| crystal | symmetry | case | theory | calculated band gap Eg [eV] |
|---|---|---|---|---|
| YCu2Ni2In | Imm2 | m/n superlattice, m = 1, n = 1 | SCAN | 0.00 |